Simulation summary

1. [Mn(C6H5N3)(H2O)5]2+ = [Mn(C6H4N3)(H2O)5]+ + H+ (aqueous), ligand, in any protonation state: benzotriazole: ωB97M-V/SMD//B3LYP-D4 with 12 explicit outer waters (remark: this method missed its lab check; the method's mean absolute error on like measurements is 1.6 log units) ionisation constant pKa at 25 °C 7.1, Δ_rG⦵(25 °C) 40.3 kJ/mol
2. α-quartz SiO2(10-10) with 7.6 vicinal silanols per 100 Å², etch step (*O)3SiF + HF(g) + HF(g) → (*O)2SiF2 + *OH + HF(g) (HF breaking the Si-O back bond, with a second HF as the proton's relay), computational cell spanning 1.31 nm² in the surface plane: r2SCAN+rVV10 (remark: not checked against measurements; a better way to the gas may need less; the reference surface relaxed to a lower form) desorption energy E_des of the volatile product 0.35 eV
3. bixbyite In2O3 (space group Ia-3), N on O's site next to Ti on In's site, charge 0, C1 symmetry, local vibrational mode: the 2nd highest of 3, mostly of atoms other than the defect's N, in a phonon gap: r²SCAN (remark: the structure may be metastable in r2SCAN) fraction of the mode's kinetic energy localized on the defect's N atom 0.02
4. hydroxylated rutile SnO2(110), with 4.7 terminal OH and 4.7 bridging OH per nm², etch step *Sn + *OH + HCl(g) + H2O(g) → *Sn-Cl + H2O(g) + H2O(g) (HCl turning OH into H2O, with H2O as the proton's relay), 1.29 nm² cell: r2SCAN+rVV10 (remark: may be too low, as electrons may enter the slab's coarsely sampled conduction band; sensitive to the slab's thickness) zero-point correction to the activation barrier (from an intermediate) 0.05 eV
5. [GeCl(OH)2]⁻ dissolved in water, trigonal pyramidal, S = 0: ωB97M-V/SMD//B3LYP-D4 with no outer waters HOMO eigenvalue -8.310 eV, energy of the lowest unoccupied molecular orbital (which may be diffuse) 1.122 eV, implicit-solvent free energy of solvation -246.7 kJ/mol, electric dipole moment with respect to the center of mass 3.71 D
6. the aqueous cleavage of the Si-N bond of Si(NH2)2(OH)-N(SiH3)2 (a cluster model of silicon nitride) by HF with HCl, 3 further explicit waters, etchant at 1 mol/L, its parts already together, associative path: PBE0-D3(BJ)/SMD//B3LYP-D4 (remark: this method missed its lab check; in ωB97M-V/SMD it lies below a neighboring minimum, so is no barrier from that side) free energy of the hydrogen-transfer transition state TS2 with respect to the isolated reactants at 25 °C -47.2 kJ/mol, relative Gibbs energy of TS4 (hydrogen transfer, 25 °C, separated reactants taken as zero) -70.4 kJ/mol
7. YF3(010), reaction YBr2* + F* + HBr(g) → YBr3* + HF(g) at a top Y atom (originally bonded to 8 F), 1.66 nm² cell: RPBE//r2SCAN+rVV10 (remark: not checked against measurements) ΔE of ligand uptake 0.42 eV
8. rutile-type TiO2–ZrO2 superlattice with (101) interfaces, alternating 3 and 1 cation planes, relaxed to zero stress, space group P21/c, ideal rutile axes, single-domain response at constant strain and 0 K: PBEsol (remark: the same calculation in r2SCAN+rVV10 missed its lab check; the rutile cell can't hold a distortion that may lower it; undoped rutile TiO2 comes out much too soft) out-of-plane ε_r between E = ±1 MV/cm 154, dielectric polarisation induced along the layer normal by a 1 MV cm⁻¹ field 13.58 μC cm⁻², stored energy density at an out-of-plane field of 1 MV/cm 6.37 J/cm³
9. an extra Ge atom in amorphous NbN, relaxed from the largest voids, mean over sites: r²SCAN (remark: not checked against measurements; a learned potential made the glass; the glass settled further at some sites) E_sol vs. bulk Ge 1.28 eV
10. Nb in place of one Cu atom in the top plane of the Cu(100) surface: rev-vdW-DF2 (remark: this method missed its lab check on pure metals) substitution energy of Nb for Cu relative to bulk Nb and bulk Cu 1.81 eV, E_seg (vs. equivalent site 5.4 Å deep, negative when this site is preferred) 0.71 eV
11. excess Ru atom in non-crystalline ZnSnO3, charge state +4, ground-state site in each structural model, averaged over models: r²SCAN (remark: this method missed its lab check; a learned potential made the glass; charge or spin leaves the guest in some cells) distance from Ru to its nearest neighbor 1.87 Å
12. Al3Ni (space group Pnma), added Al atom, having taken the site of one Ni, which it pushed off: PBEsol + dilute-defect thermodynamics (remark: not checked against measurements) effective E_f of the defect in stoichiometric material at low T 2.07 eV
13. the reaction HI* → H* + I* on Mo(110) precovered with 6.2 Br per nm², 1.12 nm² cell: RPBE//rev-vdW-DF2 (remark: the saddle is mainly another motion than the bond's breaking; the clean surface's value is doubtful) ΔE_TS relative to the clean surface (gas-phase reference for both) 0.55 eV
14. pristine NiAl(110), ordered monolayer of the phosphonic acid C4H11O3P (R-PO(OH)2 → RPO3H* + ½ H2, R = butyl), Γ = 3.46 molecules nm⁻², 2/cell: rev-vdW-DF2 tail gauche bond count 0 per cell, mean number of adsorbate–substrate bonds 2 per molecule, average O–Al bond length (molecule–surface) 1.90 Å
15. IrSi (iridium monosilicide) (space group No. 62), K diffusion via vacancies, at a Si lattice site with a paired Si vacancy, cell axes ordered b < a < c, rich limits bounded by the pure elements or by spontaneously forming vacancies, no competing compounds included: PBEsol on r2SCAN geometries (remark: the same calculation in r2SCAN missed its lab check; the whole cell distorts, so it may depend on the cell's size; may not be converged with the cell's size; an upper bound; diffusion in real samples may be far faster) diffusion activation energy at the equilibrium vacancy concentration under Ir-rich conditions 2.56 eV, diffusion activation energy at the equilibrium vacancy concentration under Si-rich conditions 4.01 eV
16. 4H-SiC(0001) surface with every top-layer Si capped by one H, after 12.2 H per nm² are exchanged for I, simulation cell with a 0.98 nm² cross-section parallel to the surface: r2SCAN+rVV10 (remark: a rebuilt layer, which a real surface needn't reach; from a provisional projection; on the hexagonally stacked one of this polytype's two terraces) ICOHP_avg,before of retained Si–C back bonds for surface Si that ends up bonded to 1 added I -7.02 eV, mean ICOHP of the intact Si–C back bonds after modification, for surface Si bonded to 1 added I -7.58 eV